compound	system	functional	remark	absolute IR intensity A per cell (E-field perpendicular to the surface) [km/mol]
Ge(001)-(2×1) surface covered with adsorbed hydrogen	band of the wag of GeH2 bonded to two Ge (mixed with the twist of GeH2 bonded to two Ge; 2 modes per cell) at the reacting site before the step H* + H* → H2(g) (with both atoms from the first of two neighbouring top atoms that aren't dimerised (GeH-H and GeH-H); each site atom also has an outer H), slab model with a cell area of 2.6 nm²	rev-vdW-DF2	not checked against measurements	0.1